Simulation summary

The etch step (*C)SiH3 + H(g) → *CH + SiH3(g) (H• breaking the last Si-C back bond, from the C side; once the site has reacted with 2 H2) on H-terminated 4H-SiC(0001) (one H per surface Si atom) (simulation cell of 0.98 nm²) was studied in r2SCAN+rVV10 (remark: may include the relief of strain in an etched pit; on the hexagonally stacked one of this polytype's two terraces), where its final-state length of the newly formed C–H bond equals 1.08 Å.
The etch step (*CH2)SiF2(CH3) + HF(g) + H2O(g) → *CH3 + H2O(g) + SiF3(CH3)(g) (HF breaking the last Si-C back bond, with H2O as the proton's relay) on SiO2(101) (α-cristobalite) with a surface hydroxyl density of 4.9 nm⁻² in the form of single silanols (surface area of 1.63 nm² per cell) was studied in r2SCAN+rVV10, where its product-state length of the new C-H bond equals 1.09 Å.
The etch step (*Si)2(*SiH)CF + HF(g) → (*Si)(*SiH)CHF + *SiF (HF breaking the C-Si back bond; C in place of the reacting Si atom) on H/Si(100)-(2×1) with H-Si-Si-H dimers (simulation cell of 1.18 nm²) was studied in r2SCAN+rVV10, where its final-state length of the newly formed C–H bond equals 1.08 Å and its final-state length of the newly formed Si–F bond equals 1.63 Å.